Calculated properties

The etch step *AlF2 + HF(g) → *AlF2-F + H (on 1 O) (HF splitting its H-F bond) on amorphous Al$_{2}$O$_{3}$ with an areal fluorine density of 7.2 atoms/nm² (Al site starting with two Al–F bonds (1.65, 1.72 Å) and two Al–O bonds (1.79, 1.82 Å), 1.11 nm² periodic cell) was studied in HSE06-D3(BJ)//r2SCAN+rVV10 (remark: not checked against measurements; one patch of a glass that a learned potential made; one site of one small amorphous model; the surface is metastable, as it has a lower form), where its pre-reaction adsorption energy (negative = favorable) equals -0.90 eV and its E(product) − E(separated reactants) equals -0.93 eV. The reaction Ge-H* + ZrCl4 → Ge-ZrCl3* + HCl (ligand exchange on a hydrogen-ended surface) on 2×1-reconstructed Ge(100) with each dimer atom terminated by one H (1.28 nm² simulation cell) was studied in HSE06-D3(BJ)//r2SCAN+rVV10 (remark: not checked against measurements), where its adsorption energy prior to reaction, negative for binding equals -0.81 eV, its energy of the separated products relative to the separated reactants equals 0.80 eV, its reaction energy from separated reactants to adsorbed products, before desorption equals 0.37 eV and its E$_{des}$ of the gaseous product equals 0.43 eV. The reaction CBr4(g) → CBr3* + Br* (dissociative adsorption; CBr3 goes to the P atom and Br to the In atom) at two top atoms that face each other across a trough (bare In and bare P) on clean InP (110) (1.47 nm² simulation cell) was studied in rev-vdW-DF2//r2SCAN+rVV10 (remark: not checked against measurements), where its adsorption energy prior to reaction, negative for binding equals -0.66 eV and its best-site reaction energy, separated reactants to product (best of the sites found) equals -1.85 eV. Within RPBE//r2SCAN+rVV10, the ligand transfer F* + Al(CH3)2(OCH3) → OCH3* + AlF(CH3)2, which hands OCH3 to a top Si atom (originally bonded to 3 O and 1 F) on α-cristobalite SiO$_{2}$(101) slab with a surface concentration of 4.9 F atoms per nm² (in-plane supercell area: 1.63 nm2) (remark: not checked against measurements) is found to have a pre-reaction adsorption energy, negative for a bound state of 0.16 eV and a ΔE (separated reactants → separated products) of -0.26 eV. Within rev-vdW-DF2//r2SCAN+rVV10, the reaction GaCl3(g) → GaCl2* + Cl* (dissociative adsorption; GaCl2 goes to the As atom and Cl to the Ga atom) at two bonded surface atoms (bare Ga and bare As) on clean (2×2)-reconstructed GaAs(111)A surface (1.66 nm² simulation cell) (remark: not checked against measurements) is found to have an adsorption energy prior to reaction, negative for binding of -1.52 eV and a best-site reaction energy, separated reactants to product (best of the sites found) of 0.00 eV. The reaction O-H* + SiH3(NiPr2) → O-SiH3* + HNiPr2 (first ligand exchange) on 4H-SiC(0001), with one OH on each top Si atom (0.98 nm² cell) was studied in RPBE//r2SCAN+rVV10 (remark: not checked against measurements; on the hexagonally stacked one of this polytype's two terraces), where its adsorption energy prior to reaction, negative for binding equals 0.34 eV and its energy of the separated products relative to the separated reactants equals -0.32 eV. The reaction H2O → OH* + H* (dissociative adsorption) on bare (110) face of rutile TiO$_{2}$ (1.15 nm² simulation cell) was studied in r2SCAN+rVV10 (remark: not checked against measurements; sensitive to the slab's thickness), where its adsorption energy prior to reaction, negative for binding equals -1.13 eV and its energy of the product relative to the separated reactants equals -1.24 eV. Within ωB97M-V//r2SCAN+rVV10, the reaction H2O(g) + H* → OH* + H2(g) (exchange with a surface group; the molecule's H atom bonds to the surface group's H atom, and the rest of the molecule stays on the surface) at a surface In atom on otherwise clean InN(11-20) (1.40 nm² cell) (remark: not checked against measurements) is found to have an adsorption energy prior to reaction, negative for binding of -1.51 eV, an energy of the separated products relative to the separated reactants of 0.24 eV, a reaction energy from separated reactants to adsorbed products, before desorption of 0.07 eV and an E$_{des}$ of the gaseous product of 0.17 eV. The etch step *YF2 + HCl(g) → *YF2-Cl + H (on 1 O) (HCl splitting its H-Cl bond) on fluorinated bixbyite-phase Y$_{2}$O$_{3}$(111), surface F density 9.3 nm⁻² (one Y whose initial neighbour distances are O 2.20, O 2.22, O 2.28, O 2.33, F 2.29, F 2.38 Å, in a 1.94 nm² cell) was studied in rev-vdW-DF2//r2SCAN+rVV10 (remark: not checked against measurements; the surface has many forms, and lower ones may exist), where its pre-reaction adsorption energy (negative = favorable) equals -0.31 eV and its E(product) − E(separated reactants) equals -1.43 eV. Within RPBE//r2SCAN+rVV10, the reaction Si2H6(g) → SiH3* + SiH3* (dissociative adsorption; SiH3 goes to the In atom and SiH3 to the As atom) at a threefold atom at the trench's edge and the dimer atom that it bears (bare In and bare As) on clean InAs(001)-β2(2×4) (2.96 nm² simulation cell) (remark: not checked against measurements) is found to have an adsorption energy prior to reaction, negative for binding of 0.33 eV and a best-site reaction energy, separated reactants to product (best of the sites found) of -0.22 eV. The etch step (*Si)3Si• + PF5(g) → (*Si)3SiF + PF4(g) (the dangling bond taking F from PF5) on Si(111) covered by 1 ML F (one per top Si atom) (in-plane supercell area: 1.15 nm2) was studied in r2SCAN+rVV10 (remark: not checked against measurements; a structure isn't fully relaxed), where its pre-reaction adsorption energy, negative for a bound state equals -0.27 eV, its ΔE (separated reactants → separated products) equals -0.14 eV and its reaction energy from the separated reactants to the adsorbed products, before desorption equals -0.34 eV. The reaction AsH3(g) + Cl* → AsH2* + HCl(g) (exchange with a surface group; the molecule's H atom bonds to the surface group's Cl atom, and the rest of the molecule stays on the surface) at a surface Al atom on (110) face of AlAs, otherwise bare (H on an adjacent As atom, 1.36 nm² surface cell) was studied in HSE06-D3(BJ)//r2SCAN+rVV10 (remark: not checked against measurements), where its adsorption energy prior to reaction (negative values indicate binding) equals -1.24 eV, its reaction energy with reactants and products at infinite separation equals 1.16 eV, its reaction energy from isolated reactants to adsorbed products (before desorption) equals 0.56 eV and its desorption energy E$_{des}$ of the gaseous product equals 0.61 eV. Within HSE06-D3(BJ)//r2SCAN+rVV10 with a CCSD(T) cluster correction, the etch step (*N)2(*NH)SiH + H2O(g) → (*N)2SiH(OH)···*NH2 (H2O adding across the Si-N back bond (to *NH)) on β-Si3N4(0001) with 6.0 NH2 and 6.0 NH per nm² (1.50 nm² cell) (remark: not checked against measurements) is found to have a pre-reaction adsorption energy (negative = favorable) of -0.57 eV. The ligand transfer F* + Ga(NMe2)3 → NMe2* + GaF(NMe2)2, which hands NMe2 to a top Al atom (originally bonded to 4 F and 2 O) on amorphous AlOF model (in-plane supercell area: 1.39 nm2) was studied in HSE06-D3(BJ)//r2SCAN+rVV10 (remark: not checked against measurements; one site of one small amorphous model; the starting site has a lower form), where its pre-reaction adsorption energy, negative for a bound state equals -3.35 eV, its ΔE (separated reactants → separated products) equals -0.05 eV, its reaction energy from the separated reactants to the adsorbed products, before desorption equals -2.10 eV and its desorption energy (E$_{des}$) of the gas-phase product equals 2.05 eV. The reaction B2H6(g) → BH3* + BH3(g) (dissociative adsorption) at the two atoms of one dimer (bare Si and bare Si) on otherwise H-covered Si0.25Ge0.75(001)-2×1, strained to the lattice of Si (−3.0%) (2.36 nm² cell) was studied in RPBE//r2SCAN+rVV10 (remark: not checked against measurements; one random arrangement of the alloy), where its adsorption energy prior to reaction, negative for binding equals 0.24 eV and its energy of the separated products relative to the separated reactants equals 0.31 eV. Within rev-vdW-DF2//r2SCAN+rVV10, the etch step (*Ge)(*Si)(*SiH)GeH + HF(g) → (*Ge)(*SiH)GeHF + *SiH (HF breaking the Ge-Si back bond) on hydrogen-passivated Si$_{0.5}$Ge$_{0.5}$(100)-2×1 surface with a single H bonded to every dimer atom (initial Ge coordination: H 1.54, Si 2.40, Si 2.46, Ge 2.44 Å, 2.40 Å bond broken, cell area 1.22 nm²) (remark: not checked against measurements; one random arrangement of the alloy) is found to have a pre-reaction adsorption energy (negative = favorable) of -0.20 eV and an E(product) − E(separated reactants) of 0.24 eV.